compound & system & functional & remark & net Rh loading per cycle at T = 400 °C [atoms/nm²] \\
\hline
thermal ALD cycle RhH(PF$_{3}$)$_{4}$/purge/O$_{2}$/purge/H$_{2}$/purge for Rh growth on Rh(111) & doses: 10 Pa for 2 s then 100 Pa for 10 s then 100 Pa for 10 s, with 5 s purges & a mean-field microkinetic model on rev-vdW-DF2 (worse than guessing on published processes) & this model missed its lab check; self-limited growth; the precursor alone deposits more if its residues can form a compound; not yet steady; growth that counts as self-limited may still rise with the dose & 0.29 \\